{"formula": "w-BN", "sg": "P63mc", "case": "-0.75% biaxial strain in the (0001) plane", "xc": "LDA", "electron effective mass [electron masses]": 0.41}
{"formula": "PZT 50/50", "sg": "Pmm2", "xc": "PBE+U", "electron effective mass [electron masses]": 0.34}